Calculated properties

C4H8N2S3 (space group P21), at 3 GPa / rVV10 / calculated smallest valence-to-conduction band gap at the same k-point 1.325 eV
Sc3S4 (space group #12), -2.25% isotropic strain within the (010) plane / TM / DOS within ~0.2 eV of EF 0.289 states/eV per atom
Sr3PbSn2O9 (space group #164), constrained to the Ba3PbSn2O9 lattice / r2SCAN / calculated band gap Eg 0.33 eV
Mn6GaGe (space group #123) / HSEsol / net magnetic moment μ 0.99 μ_B/atom